α-AlF3(01-12) at its fivefold site, reaction Al(SCH3)3* → Al vacancy + Al(SCH3)3(g) at a top Al atom (originally bonded to 5 F), 1.92 nm² cell by ωB97M-V//r²SCAN+rVV10 (remark: not checked against measurements; a state may be metastable) → desorption energy of the etching product 3.90 eV
β-ZrF₄(100) with one ZrF₄ adunit, reaction ZrBr4* → ZrBr4(g) at the added Zr atom (originally bonded to 6 F), cell area 1.54 nm² by rev-vdW-DF2//r²SCAN+rVV10 (remark: not checked against measurements; a state may be metastable) → desorption energy of the etching product 0.96 eV
F-covered monoclinic HfO₂(-111), 18.3 F atoms/nm², reaction Hf(NMe3)* + 4 F* → Hf vacancy + HfF4(NMe3)(g) at a top Hf atom (originally bonded to 6 F; already out on the surface, 6.3 Å from its lattice site), rebuilt surface geometry, in-plane cell area 1.31 nm² by HSE06-D3(BJ)//r²SCAN+rVV10 (remark: not checked against measurements; the surface has many rebuilt forms, and lower ones may exist; the surface is metastable, as it has a lower form) → desorption energy of the etching product 3.10 eV
LaCl₃(10-10) surface, reaction La(PF3)* + 3 Cl* → La vacancy + LaCl3(PF3)(g) at a top La atom (originally bonded to 8 Cl), cell area 1.96 nm² by r²SCAN+rVV10 (remark: not checked against measurements) → desorption energy of the etching product 4.97 eV
β-ZrF₄(100) with one ZrF₄ adunit, reaction Zr(PEt3)2* + 4 F* → ZrF4(PEt3)2(g) at the added Zr atom (originally bonded to 6 F), cell area 1.54 nm² by HSE06-D3(BJ)//r²SCAN+rVV10 (remark: not checked against measurements; a state may be metastable; crowded by its periodic images) → desorption energy of the etching product 2.81 eV